DFT results

Co substituting for Al at the Σ3 (112)[1-10] symmetric tilt grain boundary in L12 Al3Sc, 0.61 solute atoms per nm²
functional: DFT-r2SCAN
remark: the functionals differ on the solute's moment
Co dopant magnetic moment: 1.11 Bohr magnetons